RPBE//rev-vdW-DF2 run on MoCl₅* → MoCl₄* + Cl* on Mo(110) precovered with 5.3 Cl/nm², periodic surface cell of 1.12 square nanometres (remark: the layer rearranges into a higher form than its reference, and a lower one may exist; the barrier may be too low, as DFT didn't follow the whole path) finished: TS energy vs. gas-phase reactant = -1.51 eV
RPBE//rev-vdW-DF2 run on the reaction HiPr-amd* → iPr-amd* + H* on Cu(111), HiPr-amd: N,N'-diisopropylacetamidine, iPr-amd: N,N'-diisopropylacetamidinate finished: TS energy vs. gas-phase reactant = 1.80 eV
rev-vdW-DF2 run on reaction Rh(acac)3* → Rh(CH3C(O)CHC(CH2)O)(acac)2* + H* on Rh(111) precovered with 23.5 B per nm², 1.57 nm² cell, acac: acetylacetonate (remark: this method missed its lab check on clean surfaces' barriers; the layer has a lower arrangement that the search missed; the surface itself rearranges; the search may have missed a lower arrangement of the layer) finished: TS energy vs. gas-phase reactant = -0.66 eV
rev-vdW-DF2 run on reaction Si2H6* → 2 SiH3* on Si-terminated tetragonal MoSi2(112) precovered with 12.1 O per nm², periodic surface cell of 1.24 square nanometres (remark: this method missed its lab check on clean surfaces' barriers; the layer has a lower arrangement that the search missed; the surface itself rearranges; the layer rearranges into a lower form than its reference; may include a further rebuilding of the surface; only an estimate, as no saddle converged) finished: TS energy vs. gas-phase reactant = 1.49 eV
rev-vdW-DF2 run on surface reaction CH₃CH(CH₃)OH(ads) → CH₃CH(CH₂)OH(ads) + H(ads) on Ru(0001) precovered with 1.9 ethylcyclopentadienyl groups per nm², periodic surface cell of 1.59 square nanometres (remark: this method missed its lab check on clean surfaces' barriers; any barrier to entering the layer is left out) finished: TS energy vs. gas-phase reactant = 0.11 eV
rev-vdW-DF2 run on the reaction SiH3OC(CH3)(CHC(CH3)(O))* → acac* + SiH3* on Ir(211), acac: acetylacetonate (remark: this method missed its lab check; the path may rise further; the barrier may be far too high, as the path may not begin at the reactant's lowest pose; it probably has a faster way to split; only an estimate, as no saddle converged; a reactant or product has no intact minimum; further bonds break past the saddle) finished: TS energy vs. gas-phase reactant = -2.47 eV
r²SCAN+rVV10//rev-vdW-DF2 run on Al(C₂H₅)₃_ads → Al(C₂H₅)₂_ads + C₂H₅_ads on CuAl₂(001) (θ phase, Al termination, 8.2 preadsorbed Cl/nm²), periodic surface cell of 1.46 square nanometres (remark: the same calculation in rev-vdW-DF2 missed its lab check on clean surfaces' barriers; the surface itself rearranges; any barrier to entering the layer is left out) finished: TS energy vs. gas-phase reactant = 0.03 eV
RPBE//rev-vdW-DF2 run on SiCl₃N(C(CH₃)(NCH(CH₃)₂))(CH(CH₃)₂)* → SiCl₂N(C(CH₃)(NCH(CH₃)₂))(CH(CH₃)₂)* + Cl* on the Co/Si-terminated CoSi(100) surface finished: TS energy vs. gas-phase reactant = 1.74 eV
RPBE//rev-vdW-DF2 run on the reaction Co(acac)2* → Co(acac)* + acac* on Al/Co-terminated CoAl(110) precovered with 5.0 CH3 per nm², 1.6 nm² cell, acac: acetylacetonate (remark: may include the slab's own magnetism; the layer rearranges into a higher form than its reference, and a lower one may exist; getting through the layer probably has a higher barrier; only an estimate, as no saddle converged) finished: TS energy vs. gas-phase reactant = 1.75 eV
RPBE//rev-vdW-DF2 run on CH₃CH(CH₃)NCHCHNH(ads) → CH₃CH(CH₃)NCHCHN(ads) + H(ads) on NiSi(111) with mixed Ni/Si termination finished: TS energy vs. gas-phase reactant = -0.78 eV
rev-vdW-DF2 run on the reaction CO2* → CO* + O* on Si-terminated NbSi2(10-12) (remark: this method missed its lab check) finished: TS energy vs. gas-phase reactant = -0.41 eV
RPBE//rev-vdW-DF2 run on decomposition of surface-bound SiH₃OCH(CH₃)₂ to surface-bound CH₃CH(CH₃)O and SiH₃ on silicon-terminated C54-TiSi₂(111) (remark: a lower path, on which other bonds change too, may exist; the barrier may be too low, as DFT didn't follow the whole path; DFT didn't follow the whole path) finished: TS energy vs. gas-phase reactant = 1.30 eV
RPBE//rev-vdW-DF2 run on elementary step Al(CH₃CH(CH₂)CH₃)2(Me-amd)* → Al(CH₃CH(CH₂)CH₃)(Me-amd)* + CH₃CH(CH₂)CH₃* over Al₃Sc(111) with mixed Al/Sc termination, Me-amd: N,N'-dimethylacetamidinate finished: TS energy vs. gas-phase reactant = 1.48 eV
RPBE//rev-vdW-DF2 run on reaction Al(dmap)(CH3)2* → Al(dmap)(CH3)* + CH3* on Al/Ni-terminated NiAl(110), dmap: 1-dimethylamino-2-propoxide finished: TS energy vs. gas-phase reactant = 0.56 eV
RPBE//rev-vdW-DF2 run on surface decomposition of SiF₃N(CH₃)₂* to SiF₂N(CH₃)₂* + F* on the Si termination of NiSi₂(111) (remark: DFT didn't follow the whole path) finished: TS energy vs. gas-phase reactant = 1.25 eV
RPBE//rev-vdW-DF2 run on surface decomposition of SiCl₃I* to SiCl₃* + I* on the Si termination of Mo₃Si(110) (remark: DFT didn't follow the whole path) finished: TS energy vs. gas-phase reactant = 0.54 eV
RPBE//rev-vdW-DF2 run on surface decomposition of SiCl₃CH₃* to SiCl₂CH₃* + Cl* on the Si termination of CoSi₂(111) finished: TS energy vs. gas-phase reactant = 1.61 eV
rev-vdW-DF2 run on decomposition of adsorbed Al(acac)(CH₃)₂ to adsorbed Al(CH₃)₂ and an adsorbed acetylacetonate ligand on the Al/Ir-terminated (110) surface of IrAl, acac: acetylacetonate (remark: this method missed its lab check; the saddle has no imaginary mode on a rigid slab; the barrier may be far too high, as the path may not begin at the reactant's lowest pose; DFT didn't follow the whole path) finished: TS energy vs. gas-phase reactant = -0.65 eV
RPBE//rev-vdW-DF2 run on the reaction H2* → 2 H* on Si/Ti-terminated Ti5Si3(0001) (remark: its magnetic state may differ from rev-vdW-DF2's; the program warned about an electronic state; the saddle is mainly another motion than the bond's breaking) finished: TS energy vs. gas-phase reactant = -0.05 eV
r²SCAN+rVV10//rev-vdW-DF2 run on Br loss from adsorbed MoBr₄ to give MoBr₃* and Br* on β-Mo₂N(001) with Mo/N termination (remark: the same calculation in rev-vdW-DF2 missed its lab check; it probably has a faster way to split; a reactant or product has no intact minimum) finished: TS energy vs. gas-phase reactant = -5.90 eV